Computed values

Q: What does HSE06 ΔSCF on r2SCAN geometries give for Si on Ga's site in CuAu-I ordered InGaAs2 (P-4m2) (In and Ga in alternate (001) planes (the real alloy is mostly random), charge +1, atom: Ga with 4 As at 2.47 to 2.53 Å, 4.1 Å from the defect) (remark: such values missed their lab check, which had only other elements; one k-point can split like atoms by about 0.3 eV)?
A: The binding-energy shift of the Ga 2p photoemission peak from its position in the defect-free material is 0.27 eV.